Computed values

compound	space group	theory	mean Li half-cell voltage on discharge to 0.05 V [V]	Li storage capacity down to 0.05 V [mAh/g]	volumetric change when discharged against lithium to a 0.05 V cut-off [%]
copper disulfide	Pnnm	r²SCAN+rVV10	2.11	840	112
thiospinel CuTi2S4	-	r²SCAN	1.12	746	84
Zr2Se3	C2/m	r²SCAN+rVV10	0.80	383	80
Ni5O6	C2/m	r²SCAN	1.92	826	88